Calculated properties

Task: estimate the DFT (r2SCAN) result for a Ga atom (bonded to 4 O; 3.85 Å from the defect) at an O vacancy (charge +2; the missing O was bonded to 2 Ga and 1 Zn; nearest metals Ga at 1.9 Å, Ga at 2.0 Å, Zn at 2.7 Å, Zn at 2.8 Å and Zn at 3.2 Å) in InGaZnO₄ (amorphous, quench rate = 3 K/ps) (remark: not checked against measurements; a learned potential made the glass; without the cell's charged background, about 0.2 eV higher per unit of positive charge; with the core hole its sign may differ).
Answer: initial-state Ga 1s core-level shift (CLS) from the mean Ga binding energy in the defect-free film 0.43 eV and Ga 1s binding energy shift in the initial-state approximation, relative to the same atom without the defect 0.26 eV